First-principles data

Compound & Space group & Case & Functional & Remark & Result \\
\hline
bare Pd(111) & - & O atom (bonded to H and C, and to Pd of the surface) of intact adsorbed MeOH, coverage 0.95 per nm² & PBEsol ΔSCF on r2SCAN+rVV10 geometries & not checked against measurements & core-level O 1s binding-energy shift (relative to O bonded to H and C in gaseous MeOH, after adding the adsorbate-free surface's work function) -1.23 eV \\
F-modified a-HfO2 (O → 2 F, 7.5 per nm²), initially bare & - & recoil ejection of HfF from the surface, center-of-mass impulse on HfF along the outward normal, with its Hf atom 1.82 Å below the highest atom and 6 Hf-F bonds to the substrate, cell area 1.19 nm², T = 0 K & RPBE on r2SCAN geometries & not checked against measurements; a learned potential made the glass & neutral HfF removal energy at frozen geometry 19.75 eV \\
bare β-Si3N4 (0001) surface & - & I atom (in H2ISi; bonded to Si, and to Si of the surface) of reacted SiH2I2 (split into H2ISi (on N and Si) and I (on Si)), coverage 0.67 × 10¹⁴ cm⁻² & r2SCAN+rVV10 & the surface is metastable, as it has a lower form; other products may be lower & I–Si bond length 2.52 Å; I–Si(surf) bond length 2.68 Å; height h above the top non-H atom of the adsorbate-free slab 2.2 Å \\
initially adsorbate-free TiN(100) slab with H added at an areal density of 8.4 nm⁻² & - & recoil ejection of NH3 from the surface, single trajectory, recoil energy 1.492 eV, whole NH3 group kicked along the outward surface normal, 1 N–Ti bond to the surface, group's N atom 0.65 Å below the topmost atom, 0.71 nm² cell, 0 K & r2SCAN molecular dynamics & may be off, as the trajectory didn't conserve energy well & maximum atomic displacement in the slab as the NH3 clears the surface 0.27 Å \\
ordered GeSe0.75S0.25 & P-1, #2 & Co_{i} defect, atomically ordered alloy & DD-RSH-CAM & a lower state may be missing; a less sure level; less sure for a partly filled d or f shell; a charge may not be stable; this method missed its lab check & E(+2/+1) - E_VBM 1.05 eV; E_CBM - E(+2/+1) 0.36 eV \\
amorphous In-Zn oxide (In:Zn = 2:1) & - & O atom (of a hydroxyl; neighbours Zn at 2.06 Å (which has 4 O), In at 2.23 Å (6 O), In at 2.31 Å (6 O); H at 0.980 Å; 0.98 Å from the defect) at interstitial H (charge +1; as a hydroxyl; nearest metals In at 2.6 Å, Zn at 2.6 Å, In at 2.7 Å, In at 3.1 Å and In at 3.2 Å), 1 eV broadening, energy scale calibrated to ZnO's measured peak & LAK with a full core hole on r2SCAN geometries & such values missed their lab check; a learned potential made the glass; includes a lasting rearrangement of the glass & oxygen K-edge photoabsorption onset (defined by σ reaching 0.25 Mb) 533.54 eV; intensity-weighted mean energy of the O K-edge absorption (528–548 eV) 539.37 eV; photon energy hν of the single maximum in the O K-edge photoabsorption cross-section 538.0 eV \\
cubic BAs & F-43m & Nb on B's site, with the pure elements as reservoirs & HSE06 hybrid DFT & a hybrid suits this metal reservoir poorly; not checked against measurements & formation energy (charge -2, Fermi level at VBM) 7.54 eV \\
wurtzite gallium nitride & P63mc, #186 & Mn_{Ga}–N_{i}, charge 0, spin 5/2, about C1 symmetry, nucleus: N with 1 N at 1.30 Å, 1 Ga at 1.85 Å and 1 Mn at 1.89 Å, part of the defect, 1.89 Å from the atom with the most spin & r2SCAN on HSE06 geometries & a state with opposed spins is lower; not HSE06's ground state; in a test radical the isotropic part was over 25% off the all-electron value & a_iso(¹⁴N) 7.46 MHz; axial part b of the ¹⁴N hyperfine interaction (A∥ = a_iso + 2b) 7.05 MHz \\
am-Al2O3 with a surface OH concentration of 7.2 per nm² & - & surface O atom (bonded to H and 2 Al, and to Zr of the adsorbate; donating an H bond to O; 1.2 Å below the adsorbate-free surface's top heavy atom) beside intact adsorbed Zr(NEtMe)4, coverage 0.45 × 10¹⁴ cm⁻² & HSE06 ΔSCF on r2SCAN+rVV10 geometries & its lab check passed, but had no case like this; one small patch, and a learned potential made the glass; the surface is metastable, as it has a lower form; at best metastable, as a reacted form is lower; a bond of the surface opens & O 1s BE (vs. E_vac of the adsorbate-free surface, one-point calibration to experiment) 537.23 eV; O 1s BE shift from the substrate signal 1.24 eV \\
V_Si near the SiO2/Si(111) interface & - & site with 4 bonded Si neighbours, 8.0 Å into Si from interface 1 & HSE06 hybrid DFT & one site in one model; a metastable level; a nearby site is lower; a lower state of another sort isn't counted; this method missed its lab check & (-1/-2) charge transition level above the VBM of amorphous SiO2 4.33 eV; trap level (-1/-2) below E_C of a-SiO2 3.14 eV \\
Mo(acac)3 adsorbed on Mo(110) precovered with 1.1 acac per nm² & - & 1.75 nm² cell, acac: acetylacetonate & rev-vdW-DF2 & the layer rearranges into a higher form than its reference, and a lower one may exist; the search may have missed a lower arrangement of the layer & longest C-O bond length in the adsorbate 1.42 Å \\
amorphous Ga-Zn oxide (Ga:Zn = 1:1) & - & Ga atom (with a share of the trapped electrons; neighbours O at 1.86, 1.92 and 1.96 Å; nearest metal Zn at 2.44 Å; 3.38 Å from the defect) at interstitial H (charge -1; as a hydroxyl; nearest metals Zn at 2.2 Å, Zn at 2.3 Å, Ga at 2.4 Å, Ga at 2.5 Å and Zn at 2.6 Å) & LAK on r2SCAN geometries & such values missed their lab check; a learned potential made the glass; metals trap two of the electrons; includes a lasting rearrangement of the glass & ⁷¹Ga C_Q -27.4 MHz; η (EFG) 0.21 \\
amorphous In-Zn-O with In:Zn = 1:3 & - & O atom (bonded to 2 In and 2 Zn; 2.59 Å from the defect) at an O vacancy with one H 2.2 Å away (charge -1; as H on metal; the missing O was bonded to 1 In and 3 Zn; the metals nearest to the vacant site are Zn at 1.6 Å, In at 1.9 Å, Zn at 2.1 Å, Zn at 2.2 Å and Zn at 3.2 Å) & r2SCAN meta-GGA & such values missed their lab check; a learned potential made the glass; the structure isn't a minimum in HSE06; it may ionize in a larger cell; metals trap two of the electrons, and in HSE06 such forms are almost never as stable as charge +1 & ¹⁷O quadrupole coupling constant (C_Q) -2.63 MHz; η (EFG) 0.40 \\
HCOO adsorbed on Ru(0001) precovered with 11.8 F per nm² & - & 1.02 nm² cell & RPBE//rev-vdW-DF2 & the same calculation in rev-vdW-DF2 missed its lab check on clean surfaces & energy of formation from H2O(g), CH4(g) and H2(g) 3.13 eV; ΔE_ads relative to the clean surface (positive = weaker adsorption) 1.56 eV \\
the transition state of the gas-phase protolysis Ru(NH2)Cl3 + NH3 → Ru(NH2)2Cl2 + HCl & - & singlet path & ωB97X-D3(BJ) & - & bond-forming H···Cl distance 1.40 Å; forming-bond H-Cl Mayer BO 0.72 \\
monoclinic HfO2(001) on amorphous SiO2 & - & O atom (bonded to 1 Si at 1.67 Å and 2 Hf at 2.12 to 2.31 Å; 5.3 Å from the defect's centre; 0.5 Å into the monoclinic HfO2 from the interface) at an O vacancy (charge 0; 1.9 Å into the amorphous SiO2 from the interface) in a stack & HSE06 ΔSCF & atoms' shifts narrowly missed their lab check; one small model of the interface & O 1s binding energy shift with respect to the average peak position within the monoclinic HfO2 without the defect 0.97 eV \\
Si(111) terminated with one H per outermost Si atom & - & etch step (*Si)SiHF2 + H(g) → *Si• + SiH2F2(g) (H• breaking the last Si-Si back bond), 1.15 nm² surface cell & HSE06-D3(BJ)//r2SCAN+rVV10 with a ωB97M-V cluster correction & not checked against measurements & reaction energy from the separated reactants to the separated products -1.01 eV; final-state energy before desorption, relative to the separated reactants -1.25 eV; desorption energy of the volatile product 0.24 eV \\
hydroxylated beta-Ga2O3 (010) surface with 5.8 terminal and 5.8 bridging OH groups per square nanometre & - & reaction O-H* + Sn(OMe)4 → O-Sn(OMe)3* + MeOH (first ligand exchange), 1.37 nm² surface cell & HSE06-D3(BJ)//r2SCAN+rVV10 & not checked against measurements; other bonds change too & E_ads before reaction (negative = bound) -3.62 eV \\
amorphous In-Ga-Zn oxide (In:Ga:Zn = 2:3:1) & - & O atom (bonded to 1 In, 1 Ga and 1 Zn at 1.83 to 2.18 Å), defect-free, quenched sample 6 & HSE06 on r2SCAN geometries & such values missed their lab check; a learned potential made the glass & ¹⁷O quadrupole coupling constant (C_Q) 6.16 MHz \\
Si(OH)2F-OH + HF + HCl in water, Si-O bond cleavage & - & with 3 extra water molecules treated explicitly, 1 mol L⁻¹ preassembled etchant, via an associative pathway & DLPNO-CCSD(T)/CBS//B3LYP-D4 plus ωB97M-V/SMD solvation & this method missed its lab check & relative Gibbs energy of the pre-reactive complex (25 °C, separated reactants as zero) 16.1 kJ mol⁻¹; activation free energy ΔG‡ from the isolated reactants to TS1 at 25 °C (H transfer with formation of the Si-F bond) 47.6 kJ mol⁻¹; free-energy difference at 25 °C (first intermediate, an adduct, minus separated reactants) 22.5 kJ mol⁻¹; Gibbs free energy of the second intermediate (adduct) relative to the separated reactants at 25 °C 5.5 kJ mol⁻¹; Gibbs free energy of TS3 (Si-O bond cleavage) relative to the separated reactants at 25 °C 11.7 kJ mol⁻¹; Gibbs free energy change from the separated reactants to the product complex at 25 °C -13.4 kJ mol⁻¹ \\
reaction Si2H6* → 2 SiH3* on Ni/Si-terminated NiSi(111) precovered with 0.6 iPr-dad per nm² & - & 1.54 nm² cell, iPr-dad: 1,4-diisopropyl-1,4-diazabutadiene & harmonic transition-state theory on rev-vdW-DF2 & this method missed its lab check on clean surfaces' barriers; an adsorbed state may be short-lived & lg(k_fwd/s⁻¹) at 200 °C 8.0; lg(k_fwd/s⁻¹) at 300 °C 8.8; lg(k_fwd/s⁻¹) at 400 °C 9.4 \\
TaSi2 & P6222 & Hf migration by the vacancy mechanism, on Ta's site, paired with a vacancy of Ta, rich limits set by the pure elements or spontaneous vacancies, ignoring other compounds & PBEsol on r2SCAN geometries & the same calculation in r2SCAN missed its lab check; an upper bound; diffusion in real samples may be far faster & activation energy of diffusion with equilibrium vacancies, Ta-rich 8.88 eV; activation energy of diffusion with equilibrium vacancies, Si-rich 7.13 eV \\
the reaction Ni(CO)4* → Ni(CO)3* + CO* on Al/Ni-terminated NiAl(110) precovered with 12.8 Al per nm² & - & 0.94 nm² cell & RPBE//rev-vdW-DF2 & the surface itself rearranges; the saddle has no imaginary mode on a rigid slab & reverse E_a relative to isolated adsorbed products 1.24 eV \\
Rh(Me-amd)(CO)2* -> Rh(CH3NC(CH3)NCH2)(CO)2* + H* on Rh(111) with 7.6×10¹⁴ CO cm⁻² preadsorbed & - & 1.57 nm² cell, Me-amd: N,N'-dimethylacetamidinate & harmonic transition-state theory on RPBE//rev-vdW-DF2 & may be too fast, as any rise to the separated fragments isn't counted; the reactant is unbound in this method, so this means little & lg(k_fwd/s⁻¹) at 200 °C 13.0; lg(k_fwd/s⁻¹) at 300 °C 13.1; lg(k_fwd/s⁻¹) at 400 °C 13.1 \\